Calculated properties

We ran r2SCAN on triclinic Ni2CrWO8 in No. 1 and found that its mean atomic volume is 10 Å³ per atom. We ran r2SCAN on monoclinic MgBe2Se3 in No. 9 and found that its electronic dielectric permittivity ε_el (r2SCAN meta-GGA) is 5.16. When orthorhombic Y3Ni2B6 in No. 71 (spin-orbit: if heavy) is calculated with anisotropic Eliashberg theory in r2SCAN, the anisotropic Eliashberg T_c (r2SCAN, with any spin-orbit correction) is 0.8 K. When the (110) surface of Ra2BiO4 in I4/mmm is calculated with r2SCAN, the γ_surf is 0.5 J m⁻². We ran HSE06 on trigonal BiMgZnAlTe2 in No. 156 and found that its calculated smallest direct gap is 1.19 eV. We ran r2SCAN on tetragonal In3W5O15 in No. 127 and found that its calculated density is 8.35 g/cm3, its energy relative to competing phases is 70 meV atom⁻¹, its atomisation energy per atom is 5.88 eV per atom and its density of states at the Fermi level is 0.24 per eV per atom. We ran r2SCAN+rVV10 on the (0001) surface of TlBiTe2 in R-3m and found that its γ_surf is 0.3 J m⁻². When a monoclinic AuAsTe(110) slab in No. 15 is calculated with r2SCAN+rVV10, the γ_surf is 0.4 J m⁻². When a hexagonal manganese selenide(10-10) slab in No. 194 is calculated with r2SCAN, the ionization potential (IP) is 5.4 eV. We ran r2SCAN+rVV10 on monoclinic potassium tetraiodozincate in No. 4 and found that its modulus of elasticity in shear is 6 GPa and its Young's modulus is 15 GPa. When hexagonal nitrogen trifluoride in No. 186 is calculated with BSE on r2SCAN, the N K-edge XLD is 15.86 Mb and the E_CBM − E_peak for the first N K-edge XANES peak (BSE) is 9.7 eV. When rhombohedral AlMoF6 in No. 155 is calculated with r2SCAN+U+rVV10 (remark: without scattering by spins), the BTE-calculated LTC along the a axis at 300 K using r2SCAN+U is 5.65 W m⁻¹ K⁻¹, the lattice thermal conductivity along the b axis at 300 K (BTE, r2SCAN+U) is 5.65 W m⁻¹ K⁻¹, the κ_L along c at 300 K (r2SCAN+U, phonon BTE) is 8.89 W m⁻¹ K⁻¹, the orientation-averaged κ_ph at 300 K with all elements monoisotopic (Boltzmann transport, r2SCAN with a Hubbard U correction) is 6.77 W m⁻¹ K⁻¹ and the largest principal value of the r2SCAN+U BTE lattice thermal conductivity tensor at 300 K is 8.89 W m⁻¹ K⁻¹. We ran HSE06 on monoclinic Li3Pb2Lu3Te8 in No. 10 and found that its calculated band-gap energy is 1.4 eV. We ran Boltzmann equation in PET-MAD, on a structure that the potential relaxed and DFT didn't on orthorhombic CuPdO2 in No. 47 (temperature: 300) and found that its average phonon thermal conductivity at 300 K from Boltzmann transport with an ML potential is 42.23 W m⁻¹ K⁻¹, its MLIP-BTE lattice thermal conductivity κ_L in the best-conducting direction at 300 K is 59.02 W m⁻¹ K⁻¹, its MLIP-BTE phonon thermal conductivity at 300 K, minimised over all directions is 32.57 W m⁻¹ K⁻¹, its κ_L anisotropy (max/min) at 300 K from the phonon BTE with an ML potential is 1.81, its directionally averaged lattice thermal conductivity κ_L of the isotopically pure crystal at 300 K from the phonon BTE with an ML potential is 44.85 W m⁻¹ K⁻¹ and its avg. phonon linewidth/frequency (300 K, BTE, ML potential) is 0.85 %. We ran HSE06 on monoclinic Au2In2Mo9Se11 in No. 15 and found that its calculated band-gap energy is 1.3 eV. We ran r2SCAN+rVV10 on triclinic LiZnTiWO6 in No. 2 and found that its ΔE_f is -2.5 eV per atom.